amorphous InGaZnO₄ generated with a cooling rate of 270 K/ps, O atom (bonded to 2 In and 1 Ga; 3.28 Å from the defect) at an O vacancy holding two H (charge 0; as two H on metals; the missing O was bonded to 2 Ga and 1 Zn; nearest metals Zn at 1.8 Å, Ga at 2.0 Å, Ga at 2.2 Å, In at 3.6 Å and Zn at 3.7 Å)
functional: r2SCAN meta-GGA
remark: not checked against measurements; a learned potential made the glass; includes a lasting rearrangement of the glass; with the core hole its sign may differ
ΔE_B(O 1s, initial state) with respect to the pristine-film O average: -0.23 eV
change in the atom's initial-state O 1s binding energy on introducing the defect: 0.07 eV

amorphous In-Zn oxide (In:Zn = 1:5), O atom (neighbours Zn at 1.99 Å (which has 4 O), In at 2.05 Å (5 O), In at 2.12 Å (5 O); 3.88 Å from the defect) at an O vacancy holding two H (charge 0; as two H on metals; the missing O was bonded to 1 In and 3 Zn; nearest metals Zn at 2.0 Å, Zn at 2.1 Å, In at 2.4 Å, Zn at 2.6 Å and Zn at 2.6 Å)
functional: r2SCAN meta-GGA
remark: not checked against measurements; a learned potential made the glass; with the core hole its sign may differ
ΔE_B(O 1s, initial state) with respect to the pristine-film O average: -0.27 eV
change in the atom's initial-state O 1s binding energy on introducing the defect: -0.58 eV

amorphous In-Ga-Zn oxide (In:Ga:Zn = 4:2:3), O atom (bonded to 3 Ga; 3.73 Å from the defect) at an O vacancy holding two H (charge 0; as two H on metals; the missing O was bonded to 3 In and 1 Zn; nearest metals Zn at 2.1 Å, In at 2.2 Å, In at 2.3 Å, In at 2.5 Å and Zn at 3.1 Å)
functional: r2SCAN meta-GGA
remark: not checked against measurements; a learned potential made the glass; with the core hole its sign may differ
ΔE_B(O 1s, initial state) with respect to the pristine-film O average: 0.20 eV
change in the atom's initial-state O 1s binding energy on introducing the defect: -0.14 eV

amorphous In-Ga-Zn-O (In:Ga:Zn = 3:1:1), O atom (bonded to 2 In and 1 Ga; 2.85 Å from the defect) at interstitial H (charge +1; as a hydroxyl; nearest metals In at 2.5 Å, Zn at 2.6 Å, In at 2.8 Å, In at 2.8 Å and Zn at 2.8 Å)
functional: r2SCAN meta-GGA
remark: not checked against measurements; a learned potential made the glass; includes a lasting rearrangement of the glass; without the cell's charged background, about 0.2 eV higher per unit of positive charge; with the core hole its sign may differ
ΔE_B(O 1s, initial state) with respect to the pristine-film O average: 0.09 eV
change in the atom's initial-state O 1s binding energy on introducing the defect: 0.13 eV

amorphous In-Ga-Zn-O (In:Ga:Zn = 1:3:6), O atom (bonded to 2 Ga and 2 Zn; 2.81 Å from the defect) at interstitial H (charge -1; as H on metal; nearest metals Ga at 1.6 Å, Zn at 1.9 Å, Zn at 2.6 Å, Ga at 2.7 Å and Ga at 3.1 Å)
functional: r2SCAN meta-GGA
remark: not checked against measurements; a learned potential made the glass; usually not the lowest form at this charge; without the cell's charged background, about 0.2 eV higher per unit of positive charge; with the core hole its sign may differ
ΔE_B(O 1s, initial state) with respect to the pristine-film O average: 0.34 eV
change in the atom's initial-state O 1s binding energy on introducing the defect: -0.19 eV

amorphous Ga-Zn mixed oxide with a molar Ga-to-Zn ratio of 1:1, O atom (bonded to 1 Ga and 3 Zn; 3.18 Å from the defect) at interstitial H (charge -1; as H on metal; nearest metals Zn at 1.6 Å, Ga at 2.2 Å, Ga at 2.4 Å, Ga at 2.9 Å and Ga at 3.0 Å)
functional: r2SCAN meta-GGA
remark: not checked against measurements; a learned potential made the glass; usually not the lowest form at this charge; without the cell's charged background, about 0.2 eV higher per unit of positive charge; with the core hole its sign may differ
ΔE_B(O 1s, initial state) with respect to the pristine-film O average: 0.47 eV
change in the atom's initial-state O 1s binding energy on introducing the defect: 0.11 eV

amorphous In-Ga-Zn-O (In:Ga:Zn = 10:1:1), O atom (neighbours In at 2.11 Å (which has 5 O), In at 2.25 Å (6 O), In at 2.25 Å (5 O), In at 2.30 Å (5 O)), defect-free, quenched sample 4
functional: r2SCAN meta-GGA
remark: not checked against measurements; a learned potential made the glass
ΔE_B(O 1s, initial state) with respect to the pristine-film O average: 0.42 eV

amorphous In-Zn mixed oxide with a molar In-to-Zn ratio of 1:3, O atom (bonded to 4 Zn; 2.98 Å from the defect) at an O vacancy holding two H (charge +2; as one H on metal and a hydroxyl; the missing O was bonded to 2 In and 2 Zn; nearest metals Zn at 1.8 Å, Zn at 2.3 Å, In at 2.5 Å, In at 2.6 Å and Zn at 2.8 Å)
functional: r2SCAN meta-GGA
remark: not checked against measurements; a learned potential made the glass; without the cell's charged background, about 0.2 eV higher per unit of positive charge; with the core hole its sign may differ
ΔE_B(O 1s, initial state) with respect to the pristine-film O average: -0.41 eV
change in the atom's initial-state O 1s binding energy on introducing the defect: 0.16 eV

amorphous In-Ga-Zn oxide (In:Ga:Zn = 5:1:6), O atom (bonded to 3 In and 1 Zn; to 3 In without the defect; 3.92 Å from the defect) at interstitial H (charge -1; as a hydroxyl; nearest metals Zn at 2.4 Å, Zn at 2.5 Å, In at 2.7 Å, Zn at 2.9 Å and Zn at 3.3 Å)
functional: r2SCAN meta-GGA
remark: not checked against measurements; a learned potential made the glass; it may ionize in a larger cell; metals trap two of the electrons, and in HSE06 such forms are almost never as stable as charge +1; without the cell's charged background, about 0.2 eV higher per unit of positive charge; with the core hole its sign may differ
ΔE_B(O 1s, initial state) with respect to the pristine-film O average: 0.05 eV
change in the atom's initial-state O 1s binding energy on introducing the defect: 0.19 eV

amorphous In-Ga-Zn-O (In:Ga:Zn = 5:1:3), O atom (bonded to 2 In and 1 Zn; to 2 In and 2 Zn without the defect; 3.53 Å from the defect) at an O vacancy (charge +2; the missing O was bonded to 1 Ga and 2 Zn; nearest metals Zn at 2.4 Å, Zn at 2.5 Å, Ga at 2.7 Å, In at 2.9 Å and Ga at 3.4 Å)
functional: r2SCAN meta-GGA
remark: not checked against measurements; a learned potential made the glass; without the cell's charged background, about 0.2 eV higher per unit of positive charge; with the core hole its sign may differ
ΔE_B(O 1s, initial state) with respect to the pristine-film O average: -0.07 eV
change in the atom's initial-state O 1s binding energy on introducing the defect: -0.06 eV

amorphous In-Ga-Zn oxide (In:Ga:Zn = 1:3:2), O atom (bonded to 1 In and 2 Ga; 2.14 Å from the defect) at an O vacancy holding two H (charge +2; as one H on metal and a hydroxyl; the missing O was bonded to 2 Ga and 1 Zn; nearest metals Ga at 1.9 Å, Ga at 2.0 Å, Zn at 2.9 Å, Ga at 3.3 Å and Ga at 3.3 Å)
functional: r2SCAN meta-GGA
remark: not checked against measurements; a learned potential made the glass; without the cell's charged background, about 0.2 eV higher per unit of positive charge; with the core hole its sign may differ
ΔE_B(O 1s, initial state) with respect to the pristine-film O average: 0.58 eV
change in the atom's initial-state O 1s binding energy on introducing the defect: 0.43 eV

amorphous Ga-Zn mixed oxide with a molar Ga-to-Zn ratio of 2:1, O atom (bonded to 1 Ga and 3 Zn; 3.76 Å from the defect) at interstitial H (charge +1; as a hydroxyl; nearest metals Ga at 2.2 Å, Ga at 2.3 Å, Ga at 2.6 Å, Ga at 2.8 Å and Ga at 3.4 Å)
functional: r2SCAN meta-GGA
remark: not checked against measurements; a learned potential made the glass; without the cell's charged background, about 0.2 eV higher per unit of positive charge; with the core hole its sign may differ
ΔE_B(O 1s, initial state) with respect to the pristine-film O average: 0.01 eV
change in the atom's initial-state O 1s binding energy on introducing the defect: 0.64 eV

amorphous In-Ga-Zn-O (In:Ga:Zn = 2:1:1), O atom (neighbours Ga at 2.01 Å (which has 5 O), In at 2.03 Å (4 O), In at 2.27 Å (5 O), In at 2.27 Å (5 O); 2.59 Å from the defect) at an O vacancy (charge 0; the missing O was bonded to 4 In; nearest metals In at 1.7 Å, In at 1.9 Å, In at 2.4 Å, In at 2.7 Å and In at 3.6 Å)
functional: r2SCAN meta-GGA
remark: not checked against measurements; a learned potential made the glass; with the core hole its sign may differ
ΔE_B(O 1s, initial state) with respect to the pristine-film O average: 0.62 eV
change in the atom's initial-state O 1s binding energy on introducing the defect: 0.54 eV

amorphous In-Zn mixed oxide with a molar In-to-Zn ratio of 2:1, O atom (bonded to 3 In and 1 Zn; 3.61 Å from the defect) at interstitial H (charge -1; as H on metal; nearest metals Zn at 1.6 Å, In at 2.1 Å, In at 3.1 Å, In at 3.6 Å and Zn at 3.6 Å)
functional: r2SCAN meta-GGA
remark: not checked against measurements; a learned potential made the glass; usually not the lowest form at this charge; without the cell's charged background, about 0.2 eV higher per unit of positive charge; with the core hole its sign may differ
ΔE_B(O 1s, initial state) with respect to the pristine-film O average: 0.33 eV
change in the atom's initial-state O 1s binding energy on introducing the defect: 0.09 eV

amorphous In-Ga mixed oxide with a molar In-to-Ga ratio of 1:1, O atom (bonded to 2 In and 1 Ga; 3.76 Å from the defect) at an O vacancy (charge +2; the missing O was bonded to 2 In and 1 Ga; nearest metals In at 2.2 Å, In at 2.4 Å, Ga at 2.8 Å, Ga at 3.1 Å and Ga at 3.4 Å)
functional: r2SCAN meta-GGA
remark: not checked against measurements; a learned potential made the glass; includes a lasting rearrangement of the glass; without the cell's charged background, about 0.2 eV higher per unit of positive charge; with the core hole its sign may differ
ΔE_B(O 1s, initial state) with respect to the pristine-film O average: 0.36 eV
change in the atom's initial-state O 1s binding energy on introducing the defect: 0.10 eV

amorphous In-Zn oxide (In:Zn = 5:1), O atom (bonded to 4 In; 3.10 Å from the defect) at interstitial H (charge -1; as a hydroxyl; nearest metals In at 2.5 Å, In at 2.6 Å, In at 2.6 Å, In at 2.7 Å and In at 3.0 Å)
functional: r2SCAN meta-GGA
remark: not checked against measurements; a learned potential made the glass; it may ionize in a larger cell; metals trap two of the electrons, and in HSE06 such forms are almost never as stable as charge +1; includes a lasting rearrangement of the glass; without the cell's charged background, about 0.2 eV higher per unit of positive charge; with the core hole its sign may differ
ΔE_B(O 1s, initial state) with respect to the pristine-film O average: 0.22 eV
change in the atom's initial-state O 1s binding energy on introducing the defect: -0.43 eV

amorphous In-Ga-Zn-O (In:Ga:Zn = 2:3:1), O atom (neighbours Ga at 1.86 Å (which has 4 O), Ga at 2.04 Å (4 O), Zn at 2.13 Å (4 O), In at 2.20 Å (6 O); 2.71 Å from the defect) at an O vacancy holding two H (charge 0; as two H on metals; the missing O was bonded to 1 In and 2 Ga; nearest metals Ga at 1.8 Å, In at 2.1 Å, Ga at 2.5 Å, Zn at 3.3 Å and Ga at 3.4 Å)
functional: r2SCAN meta-GGA
remark: not checked against measurements; a learned potential made the glass; with the core hole its sign may differ
ΔE_B(O 1s, initial state) with respect to the pristine-film O average: 0.09 eV
change in the atom's initial-state O 1s binding energy on introducing the defect: 0.25 eV

amorphous In-Zn mixed oxide with a molar In-to-Zn ratio of 1:1, O atom (bonded to 2 In and 2 Zn; 3.33 Å from the defect) at an O vacancy (charge 0; the missing O was bonded to 2 In and 1 Zn; nearest metals In at 1.7 Å, Zn at 1.7 Å, In at 1.8 Å, Zn at 3.4 Å and Zn at 3.5 Å)
functional: r2SCAN meta-GGA
remark: not checked against measurements; a learned potential made the glass; with the core hole its sign may differ
ΔE_B(O 1s, initial state) with respect to the pristine-film O average: 0.14 eV
change in the atom's initial-state O 1s binding energy on introducing the defect: 0.07 eV

amorphous In-Ga-Zn-O (In:Ga:Zn = 1:1:2), O atom (bonded to 1 In, 1 Ga and 2 Zn; 3.16 Å from the defect) at an O vacancy holding one H (charge +1; as H on metal; the missing O was bonded to 1 In, 1 Ga and 2 Zn; nearest metals Zn at 1.9 Å, Zn at 1.9 Å, In at 2.3 Å, Ga at 2.9 Å and Ga at 3.6 Å)
functional: r2SCAN meta-GGA
remark: not checked against measurements; a learned potential made the glass; without the cell's charged background, about 0.2 eV higher per unit of positive charge; with the core hole its sign may differ
ΔE_B(O 1s, initial state) with respect to the pristine-film O average: -0.01 eV
change in the atom's initial-state O 1s binding energy on introducing the defect: -0.11 eV

amorphous In-Ga-Zn-O (In:Ga:Zn = 1:1:4), O atom (bonded to 4 Zn; 2.61 Å from the defect) at interstitial H (charge -1; as H on metal; nearest metals Ga at 1.6 Å, Zn at 2.6 Å, Zn at 2.9 Å, Zn at 3.0 Å and Zn at 3.0 Å)
functional: r2SCAN meta-GGA
remark: not checked against measurements; a learned potential made the glass; usually not the lowest form at this charge; without the cell's charged background, about 0.2 eV higher per unit of positive charge; with the core hole its sign may differ
ΔE_B(O 1s, initial state) with respect to the pristine-film O average: -0.18 eV
change in the atom's initial-state O 1s binding energy on introducing the defect: -0.02 eV